DFT results

Q: What does PBEsol give for Zr_Nb (next to 12 Al) in Al10 Nb3 Ti3 in Cmmm (substituted fraction x = 1/6)?
A: The substitution energy is -0.61 eV.

Q: What does vdW-DF-cx give for In_Al in Al2 Ni3 Sr1 in P6/mmm (substituted fraction x = 1/12) (remark: doubtful: it includes the strain energy of another functional's geometry)?
A: The substitution energy is 1.00 eV.

Q: What does HSE06 give for Nb_Ti in C1 Fe3 Ti1 in Pm-3m (substituted fraction x = 1/8)?
A: The substitution energy is 0.93 eV.

Q: What does LDA give for Pb_Sn in Ca2 O4 Sn1 in Imma (substituted fraction x = 1/4) (remark: doubtful: it includes the strain energy of another functional's geometry)?
A: The substitution energy is 2.08 eV.

Task: estimate the SevenNet-l3i5 (machine-learned potential) result for Bi_Sn (site 2 of 3) in Ge4 Se2 Sn3 Te5 in Cm (substituted fraction x = 1/9).
Answer: substitution energy 0.03 eV

Q: What does SevenNet-0 (machine-learned potential) give for Sb_Se (site 1 of 8) in a sheet of Hf3 Se8 Te2 Ti2 (substituted fraction x = 1/16)?
A: The substitution energy is 1.32 eV.

Q: What does PET-MAD-S 1.6 (machine-learned potential) give for Li_Zn in Al1 Mg6 Zn1 in C2/m (substituted fraction x = 1/4)?
A: The substitution energy is -0.15 eV.

Task: estimate the SevenNet-0 (machine-learned potential) result for Ni_Cu in Al3 Ba1 Cu2 in P6/mmm (substituted fraction x = 1/12).
Answer: substitution energy -0.52 eV

Q: What does r2SCAN give for substitutional vanadium on the Ag site in 2H delafossite AgAlO2 (substituted fraction x = 1/8)?
A: The substitution energy is 0.13 eV.

Task: estimate the r²SCAN+rVV10 result for Te_Ga in wurtzite GaN (substituted fraction x = 1/18).
Answer: substitution energy 7.14 eV

Task: estimate the PET-OMat-S (machine-learned potential) result for Se substituting for P in CeRu2P2 in I4/mmm (1 in 10).
Answer: substitution energy 1.35 eV

Q: What does MACE-MPA-0 (machine-learned potential) give for Fe substituting for Ga (site 2 of 3) in Ga3AlBAs5 in Cm (1 in 15)?
A: The substitution energy is 1.42 eV.